Simulation summary

crystal, space group, system, theory, remark, result
a 3-atom Ir cluster on Ir(111), -, unreacted with the surface, r2SCAN+rVV10, this method missed its lab check, energy of the heaped or upright form less the flat-lying form 1.42 eV
amorphous In-Ga-Zn-O (In:Ga:Zn = 1:1:2), -, "O atom (neighbours Zn at 1.97 Å (which has 4 O), Zn at 2.01 Å (3 O), Zn at 2.03 Å (4 O), In at 2.17 Å (6 O); 3.1 Å from the defect) at an O vacancy (charge 0; the missing O was bonded to 1 Ga and 2 Zn; nearest metals Ga at 1.5 Å, Zn at 1.6 Å, Zn at 2.0 Å, Zn at 3.5 Å and Zn at 3.6 Å)", DFT-r2SCAN, such values missed their lab check; a learned potential made the glass, nuclear quadrupole coupling constant C_Q of ¹⁷O 1.69 MHz; η_Q 0.87
pristine ruthenium (0001) substrate, -, "surface Ru atom (bonded to 2 H and 9 Ru; level with the adsorbate-free surface's top heavy atom) beside the adsorbed product of the step SiH2* → SiH* + H* (earlier: SiH4 dissociates at its bond to H, then the fragment gives H to the face), surface coverage 0.99 nm⁻²", RPBE ΔSCF on r2SCAN+rVV10 geometries, "its lab check passed, but had no case like this; one H had left the Si atom beforehand, which the equation doesn't show; the product may have lower forms", Ru 3d5/2 core-level binding energy relative to E_F (calibrated against one experimental peak) 279.74 eV; Ru 3d5/2 binding energy shift relative to the substrate peak -0.25 eV
the reaction CH2OH* → CHOH* + H* on Si-terminated hexagonal MoSi2(10-11), -, -, r2SCAN+rVV10//rev-vdW-DF2, the same calculation in rev-vdW-DF2 missed its lab check; the surface itself rearranges, activation energy from the adsorbed reactant 1.11 eV
clean (111) surface of copper, -, "HfCl4 adsorbed on a full inhibitor layer of hexafluoroacetylacetone (enol) (bound by Hhfac → C5HO2F6* + ½ H2; 2.7 per nm²), surface cell area 1.48 nm², p = 10 Pa", transition-state theory on r2SCAN+rVV10, not checked against measurements; with estimated vibrations, "log10(θ) at adsorption-desorption equilibrium for the intact molecule, 250 °C, reactions ignored -9.1"
one P atom filling a single Mo vacancy 2.4 Å beneath the Si-terminated (110) facet of Mo₃Si, -, -, rev-vdW-DF2, this method missed its lab check on pure metals, substitution energy E_sub with PH₃ gas minus 3/2 H₂ as the P reservoir and solid Mo as the Mo reservoir 0.64 eV; segregation energy E_seg with respect to the same type of site at a depth of 4.1 Å (negative if this site is favoured) -0.02 eV
wurtzite Al₀.₆₇Sc₀.₃₃N(0001) sandwiched between short-circuited Ti(0001) electrodes, -, "8 cation planes thick, ordered alloy with zigzag chains of the rarer cation, hcp Ti strained to fit the film, single domain, planes counted from the interface that the polarization points away from", r2SCAN+rVV10, not checked against measurements; an electrode reconstructed; an interface reacted, DOS(E_F) of cation plane 1 0.099 per eV per cation; DOS(E_F) of cation plane 2 0.0097 per eV per cation; DOS(E_F) of cation plane 3 0.0011 per eV per cation; DOS(E_F) of cation plane 4 0.00030 per eV per cation; DOS(E_F) of cation plane 5 0.00058 per eV per cation; DOS(E_F) of cation plane 6 0.0056 per eV per cation
gold, No. 225, "substrate-free layer, 1.91 nm thick, parallel to the (111) plane, d = 8 ML, current parallel to [1-21], T = 300 K", PBEsol on rescaled r2SCAN geometries, not checked against measurements, ballistic conductance per unit width for a Fermi level shift of -0.2 eV 20.3 G₀/nm; ballistic conductance per unit width for a Fermi level shift of -0.1 eV 20.7 G₀/nm; ballistic conductance per unit width for a Fermi level shift of +0.1 eV 21.3 G₀/nm; ballistic conductance per unit width for a Fermi level shift of +0.2 eV 21.5 G₀/nm
4H-silicon carbide, -, "scandium substituting for carbon (ScC), Wyckoff 2b site, 4-fold coordinated by Si, mean neighbour distance 1.88 Å", DFT-HSE06, a lower state may be missing; a charge may not be stable; not checked against measurements, "zero-phonon line for hole capture in charge state -1 2.94 eV; lattice relaxation energy for hole capture by the -1 charge state 0.50 eV; mean phonon energy of the q → q + 1 hole-capture transition with q = -1 46 meV; lower limit of the Huang-Rhys parameter for hole capture at q = -1 10.9; classical hole capture barrier (q = -1) 2.98 eV; E_em (radiative h⁺ capture, initial charge -1) 2.44 eV"
amorphous In-Ga-Zn oxide (In:Ga:Zn = 1:4:1), -, "Ga atom (neighbours O at 1.80, 1.82, 1.83 and 1.94 Å; nearest metal Ga at 3.13 Å; 2.49 Å from the defect) at interstitial H (charge +1; as a hydroxyl; nearest metals Ga at 2.5 Å, Zn at 2.5 Å, In at 3.0 Å, Ga at 3.4 Å and In at 3.4 Å)", HSE06 on r2SCAN geometries, such values missed their lab check; a learned potential made the glass, C_Q (e²qQ/h) of ⁷¹Ga 18.6 MHz; η_Q 0.46
interstitial H in amorphous In-Ga oxide (In:Ga = 1:2), -, -, DD-PBE0, "a learned potential made the glass; not checked against measurements; some of its traps are shallow in r2SCAN, and may ionise in a larger cell", "standard deviation over sites of the Fermi level at which charge states +1 and -1 have equal formation energy 0.22 eV; spread (1σ) of the +1/-1 defect transition level over sites, once any downhill hop has occurred in each charge state 0.22 eV"
wurtzite GaN, P63mc, "interstitial W, net spin 1 μB at charge +5 and 0 μB at charge +4", DD-r2SCAN, an unsure charge correction; such values missed their lab check, "E_rel (q = +5, from the q = +4 geometry) 0.69 eV; Huang–Rhys factor for lattice relaxation after the charge-state change +4 → +5, evaluated in charge state +5 16; 1D effective phonon energy ħΩ, charge +5, +5/+4 CCD 38 meV; E_rel (q = +4, from the q = +5 geometry) 0.69 eV; Huang–Rhys factor for lattice relaxation after the charge-state change +5 → +4, evaluated in charge state +4 16; 1D effective phonon energy ħΩ, charge +4, +5/+4 CCD 39 meV"
Rh self-adatom on Rh(111) with 25 at.% Mo in the outermost layer, -, -, r2SCAN+rVV10, this method missed its lab check on metal adatoms; the program warned about an electronic state; the slab's magnetism may be an artefact; the added element's arrangement is assumed, "adatom adsorption energy, E_ads = E(slab+atom) − E(slab) − E(atom) -5.043 eV"
AlMe2(OiPr) adsorbed on amorphous HfO2 with 6.7 OH per nm², -, "coverage 0.84 per nm², intact", HSE06-D3//r2SCAN+rVV10, "not checked against measurements; one small patch, and a learned potential made the glass; counts from the monomer, though the vapour can be largely dimers", "adsorption energy, defined as E(adsorbate/surface) − E(surface) − E(free adsorbate) -2.84 eV"
"Ge(SiH₃)(OH)₂-SiH₃ + H₂O₂ reaction in water (Ge–Si bond oxidation, cluster model of SiGe)", -, "with 2 extra water molecules treated explicitly, 1 mol L⁻¹ etchant, oxidation via a multistep mechanism", LC-ωPBE-D3(BJ)/SMD//B3LYP-D4, "this method missed its lab check; in ωB97M-V/SMD it lies below a neighboring minimum, so is no barrier from that side", G(TS1) − ΣG(isolated reactants) at 25 °C (Si–O bond formation and 2 H transfers) 80.3 kJ mol⁻¹; ΔG(separated reactants → TS2) at 25 °C (H transfer) 81.8 kJ mol⁻¹
reaction [Ni(H₂O)₆]²⁺ + C₇H₅O₂⁻ ⇌ [Ni(C₇H₅O₂)(H₂O)₅]⁺ + H₂O in aqueous solution, -, "ligand, in any protonation state: benzoate", LC-ωPBE-D3(BJ)/SMD//B3LYP-D4 with no outer waters, the same calculation in ωB97M-V/SMD missed its lab check; the method's mean absolute error on like measurements is 8.8 log units, log10 of the complex formation constant at 25 °C 8.1